RuWO4 [I41md] was studied in r²SCAN, where its volume equals 11 Å³/atom.

PdV4 [Fmmm] (at p = 8 GPa) was studied in HSE06, where its density of states within about 0.2 eV of the Fermi level equals 0.715 states/eV per atom.